We ran Boltzmann equation in r2SCAN+U, with Sr's mass set to 226 on SrMn2O(PO4)2 (C2) (temperature: 300, mass of: Sr, mass: 226.0) (remark: without scattering by spins) and found that its mean lattice thermal conductivity at 300 K by the Boltzmann equation in r2SCAN+U, with one element's mass changed is 2.03 W/(m K), its lattice thermal conductivity in its best direction at 300 K by the Boltzmann equation in r2SCAN+U, with one element's mass changed is 3.11 W/(m K), its lattice thermal conductivity in its worst direction at 300 K by the Boltzmann equation in r2SCAN+U, with one element's mass changed is 1.02 W/(m K), its ratio of the best direction's lattice thermal conductivity to the worst's at 300 K by the Boltzmann equation in r2SCAN+U, with one element's mass changed is 3.04, its mean lattice thermal conductivity with one isotope of each element at 300 K by the Boltzmann equation in r2SCAN+U, with one element's mass changed is 2.03 W/(m K) and its lattice thermal conductivity along a at 300 K by the Boltzmann equation in r2SCAN+U, with one element's mass changed is 3.09 W/(m K).
When Ba2CrNbO6 (P63/mmc) (temperature: 300, mass of: Ba, mass: 300.0) is calculated with Boltzmann equation in r2SCAN+U, with Ba's mass set to 300 (remark: without scattering by spins), the mean lattice thermal conductivity at 300 K by the Boltzmann equation in r2SCAN+U, with one element's mass changed is 4.78 W/(m K), the lattice thermal conductivity in its best direction at 300 K by the Boltzmann equation in r2SCAN+U, with one element's mass changed is 4.83 W/(m K), the lattice thermal conductivity in its worst direction at 300 K by the Boltzmann equation in r2SCAN+U, with one element's mass changed is 4.67 W/(m K), the ratio of the best direction's lattice thermal conductivity to the worst's at 300 K by the Boltzmann equation in r2SCAN+U, with one element's mass changed is 1.03, the mean lattice thermal conductivity with one isotope of each element at 300 K by the Boltzmann equation in r2SCAN+U, with one element's mass changed is 4.86 W/(m K) and the lattice thermal conductivity along a at 300 K by the Boltzmann equation in r2SCAN+U, with one element's mass changed is 4.83 W/(m K).
When CsGdHgTe3 (Cmcm) (temperature: 300, mass of: Cs, mass: 39.0) is calculated with Boltzmann equation in r2SCAN+U, with Cs's mass set to 39 (remark: without scattering by spins), the mean lattice thermal conductivity at 300 K by the Boltzmann equation in r2SCAN+U, with one element's mass changed is 0.69 W/(m K), the lattice thermal conductivity in its best direction at 300 K by the Boltzmann equation in r2SCAN+U, with one element's mass changed is 1.02 W/(m K), the lattice thermal conductivity in its worst direction at 300 K by the Boltzmann equation in r2SCAN+U, with one element's mass changed is 0.29 W/(m K), the ratio of the best direction's lattice thermal conductivity to the worst's at 300 K by the Boltzmann equation in r2SCAN+U, with one element's mass changed is 3.55, the mean lattice thermal conductivity with one isotope of each element at 300 K by the Boltzmann equation in r2SCAN+U, with one element's mass changed is 0.69 W/(m K) and the lattice thermal conductivity along a at 300 K by the Boltzmann equation in r2SCAN+U, with one element's mass changed is 1.02 W/(m K).
We ran Boltzmann equation in r2SCAN+U, with Ca's mass set to 65.4 on Ca2Ni3O8 (C2/m) (temperature: 300, mass of: Ca, mass: 65.4) and found that its mean lattice thermal conductivity at 300 K by the Boltzmann equation in r2SCAN+U, with one element's mass changed is 17.20 W/(m K), its lattice thermal conductivity in its best direction at 300 K by the Boltzmann equation in r2SCAN+U, with one element's mass changed is 20.20 W/(m K), its lattice thermal conductivity in its worst direction at 300 K by the Boltzmann equation in r2SCAN+U, with one element's mass changed is 13.82 W/(m K), its ratio of the best direction's lattice thermal conductivity to the worst's at 300 K by the Boltzmann equation in r2SCAN+U, with one element's mass changed is 1.46, its mean lattice thermal conductivity with one isotope of each element at 300 K by the Boltzmann equation in r2SCAN+U, with one element's mass changed is 17.58 W/(m K) and its mean width of the phonons, as a share of their frequency, at 300 K by the Boltzmann equation in r2SCAN+U, with one element's mass changed is 0.67 %.